Simulation summary

formula  space group  system  method  theoretical band gap [eV]
tetragonal Au2Pd10SeS  I4/mmm, #139  under uniaxial strain of -1% in the [001] direction  r2SCAN  0.00
VPtGa  Cmcm  -  HSE06  0.00
La2Sc4P2S  Cm  -  r²SCAN+D3(BJ)  0.00
monoclinic C6H8Cl2N2Pd  P2/c, #13  +1% (010) biaxial strain  BEEF-vdW  1.34